Simulation summary

According to HISS, the (11-20) surface of CsNiBr3 [P63/mmc] (14.8 Å film) has a valence band maximum below the vacuum level of 7.18 eV.
According to GGA-PBEsol, a (010) film of HCdOF (about 11 Å thick (on the ordered crystal's own axes), with Cl for the outermost F) has a valence band maximum below the vacuum level of 7.25 eV.